| formula | space group | method | result |
|---|---|---|---|
| Ta5AlGe2 | I4/mcm | r2SCAN | ⟨q_Bader⟩(Ta) 0.50 e; ⟨q_Bader⟩(Al) -0.04 e; ⟨q_Bader⟩(Ge) -1.22 e |
| Ba4MgAu3 | Pmm2 | r2SCAN | spectral width of the hyperbolic regime 0.00 eV; mean imaginary dielectric constant ε₂ due to interband transitions at wavelengths of 800 to 2500 nm 31 |
| HgCdTeSe | R3m | r²SCAN+rVV10 | number of 5d electrons per mercury atom in filled states 10; EF-referenced center of mass of the occupied Hg 5d partial DOS -6.96 eV; number of 4d electrons per cadmium atom in filled states 10; EF-referenced center of mass of the occupied Cd 4d partial DOS -8.70 eV; number of 5s electrons per tellurium atom in filled states 1.9; EF-referenced center of mass of the occupied Te 5s partial DOS -11.24 eV |
| Mg4RhPd2Au | R-3m | r2SCAN | imaginary part of the dielectric constant due to interband transitions at 0.5 eV 68; imaginary part of the dielectric constant due to interband transitions at 0.75 eV 19; imaginary part of the dielectric constant due to interband transitions at 1 eV 13; imaginary part of the dielectric constant due to interband transitions at 1.25 eV 14; imaginary part of the dielectric constant due to interband transitions at 1.5 eV 14; imaginary part of the dielectric constant due to interband transitions at 2 eV 11 |